We ran PBEsol+DMFT on Al6Ga2Mn (P-62c) and found that its largest lasting moment of a d shell in the paramagnet is 0.587 μB, its largest instantaneous moment of a d shell is 2.060 μB and its mass enhancement of the quasiparticles is 1.548.